δ-titanium dihydride (No. 225) / r2SCAN / average vF: 1.968 10⁵ m/s
trimanganese silicide (Mn3Si) (No. 221), on the lattice of Ni3Si / PBE (remark: doubtful) / average vF: 2.128 10⁵ m/s
Hg3Zn (No. 225) / PBE (remark: doubtful) / average vF: 13.27 10⁵ m/s
HgBi3 (No. 139) / vdW-DF-cx / average vF: 10.20 10⁵ m/s
Pt2CoNi (I-4m2), on the lattice of Fe2CoNi / PBEsol / average vF: 2.785 10⁵ m/s / degree of spin polarisation around EF: -2.57 % / polarization-averaged intraband plasma energy: 5.843 eV / ħω_p,ab: 6.221 eV / c-axis unscreened plasma energy: 5.004 eV / ρ0λ averaged over transport directions: 5.236 10⁻¹⁶ Ω m²
NiCu (No. 65), at 3 GPa / PBE / average vF: 3.267 10⁵ m/s
L12 SnNi3 (No. 221) / LDA / average vF: 1.808 10⁵ m/s
CoAuAg2 (No. 25) / LAK (remark: doubtful) / average vF: 3.044 10⁵ m/s
PbHgSe2 (No. 166) / PBE / average vF: 4.604 10⁵ m/s / stiffness matrix element C11: 68.11 GPa / stiffness matrix element C12: 47.52 GPa / stiffness matrix element C13: 39.13 GPa / stiffness matrix element C33: 70.84 GPa / stiffness matrix element C44: 7.29 GPa
WTiC2 (No. 187) / PBEsol / average vF: 5.949 10⁵ m/s
B2 cobalt monoaluminide, at 10 GPa / r2SCAN (remark: doubtful) / average vF: 3.168 10⁵ m/s
CaPd (No. 221), on the lattice of CaHg / r2SCAN (remark: doubtful) / average vF: 7.242 10⁵ m/s
TiTaRu2 (No. 225), at 12 GPa / PBE / average vF: 3.658 10⁵ m/s
Pt3Fe (No. 221), on the lattice of Ni3Fe / LDA (remark: doubtful) / average vF: 3.594 10⁵ m/s / degree of spin polarisation around EF: -9.90 %
hcp Re (P63/mmc), +1.6% uniaxial strain along [1-100] / PBEsol (remark: doubtful) / average vF: 4.896 10⁵ m/s
hcp Ni (P63/mmc) / r2SCAN (remark: doubtful) / average vF: 2.201 10⁵ m/s
NaZn2 (P6/mmm), at 4 GPa / LDA (remark: doubtful) / average vF: 9.436 10⁵ m/s
CoZnTe2 (No. 156), -1.5% biaxial strain in the (11-20) plane / PBE / average vF: 3.199 10⁵ m/s / maximum atom-resolved spin moment: 1.652 μB / strain energy per atom: 3.084 meV atom⁻¹ / direction-averaged in-plane stress σip (positive for tension): -1.125 GPa
WC-type vanadium mononitride, at 9 GPa / BLYP (remark: doubtful) / average vF: 2.344 10⁵ m/s
AuSn2 (No. 225) / PBE (remark: doubtful) / average vF: 9.572 10⁵ m/s
CoPdCuIn (F-43m) / LDA / average vF: 2.725 10⁵ m/s
rock-salt AgF (Fm-3m), +1.2% uniaxial strain along [001] / LDA / average vF: 2.271 10⁵ m/s / strain energy per atom: 0.032 meV atom⁻¹ / uniaxial tensile stress (negative in compression): 0.282 GPa
AgSn (No. 156) / PBE / average vF: 10.96 10⁵ m/s
elemental iron (Fe) (No. 225), +4.5% biaxial strain in the (110) plane, other dimensions held / PBEsol / average vF: 3.404 10⁵ m/s / degree of spin polarisation around EF: 22.93 % / maximum atom-resolved spin moment: 1.189 μB [experimental value: unstrained Fe (fcc, Fm-3m): ordered moment = 0.7 μB (for Fe, metastable fcc phase)]